LDA gives GaP (at 2 GPa) a directionally averaged hole effective mass (harmonic mean) of 0.209 mₑ. As measured, GaP (cubic, F-43m) at ambient pressure has a hole mass of 0.6 m_e.